First-principles data

r2SCAN run on (0001)-oriented Al7Ni4Se2 surface in No. 164 finished: vacuum work function = 3.9 eV
r2SCAN+rVV10 run on (2-1-11)-oriented CoTe3 surface in No. 162, spin polarization neglected finished: vacuum work function = 5.1 eV